Compound  System  Theory  Remark  Surface reaction energy ΔE, each adsorbate in its own cell [eV]
Ir(CH3C(O)CHC(CH2)O)(C2H4)2* → Ir(C2H4)2* + CH3C(O)CHC(CH2)O* on Ir(100)  -  optB88-vdW//rev-vdW-DF2  this method puts whole depositions too far uphill; a bond is so stretched that an adsorbate may be little more than its pieces  -0.77
Si(CH3)(CHCH2)* dissociating to SiCH3* + CH2CH* on Al/Cu-terminated θ-CuAl2 (101)  -  r2SCAN+rVV10//rev-vdW-DF2  not checked against measurements; the surface itself rearranges  -0.11
reaction CHOH* → COH* + H* on Si-terminated ZrSi2(021) (axes c < a < b)  -  RPBE//rev-vdW-DF2  not checked against measurements  0.01
surface reaction HCOOH(ads) → HCO(ads) + OH(ads) on (CH3)3CN-covered Mo(110) (2.9 (CH3)3CN per nm²)  1.75 nm² surface supercell  rev-vdW-DF2  not checked against measurements  -1.46